DFT results

Q: What does DFT-r2SCAN give for Nd2CuO4 (neodymium cuprate) (space group I4/mmm) (on the lattice of Dy2CuO4)?
A: The theoretical energy gap is 0.0 eV.

Task: estimate the DFT-HSE06 result for W5NbTa2 (space group Fmm2).
Answer: theoretical energy gap 0.0 eV

Q: What does DFT-HSE06 give for FeOI (space group P2/c)?
A: The theoretical energy gap is 1.4 eV.

Task: estimate the DFT-HSE06 result for Rb2CuAgHfTe4 (space group C222).
Answer: theoretical energy gap 2.2 eV

Q: What does DFT (LDA) give for cadmium tin phosphide chalcopyrite (+2% biaxial strain in the (100) plane) (remark: doubtful: the gap is so narrow that the bands may be crossed or inverted)?
A: The theoretical energy gap is 0.1 eV.
Experimentally, unstrained CdSnP2 (chalcopyrite, I-42d) has a band gap of 1.17 eV.

Task: estimate the DFT-PBEsol result for ZnCd4Se3STe (space group C2) (C2 order with 40% unlike pairs) (remark: doubtful: it relaxed to a cell whose proportions differ from the given one's by over 8%).
Answer: theoretical energy gap 0.4 eV

Q: What does DFT-HSE06 give for Sn2PbSe2Te (space group P3m1) (remark: doubtful: the cell may not be fully relaxed)?
A: The theoretical energy gap is 0.3 eV.

Task: estimate the DFT (LDA) result for CdPb3Se2Te2 (space group R-3m) (-0.75% biaxial strain in the (11-20) plane).
Answer: theoretical energy gap 0.5 eV

Q: What does HSEsol give for Ni6PdIr2Mn3 (space group Pmm2)?
A: The theoretical energy gap is 0.0 eV.

Task: estimate the TASK result for Zr3PtS6Se2 (space group R-3m) (+0.8% uniaxial strain along [0001]).
Answer: theoretical energy gap 0.8 eV

Task: estimate the PBEsol+SOC result for LaCrCl2F4 (space group I4/mmm) (+2% biaxial strain in the (001) plane).
Answer: theoretical energy gap 1.4 eV

Q: What does TASK give for GaHg2AgSe3S (space group Cm)?
A: The theoretical energy gap is 0.8 eV.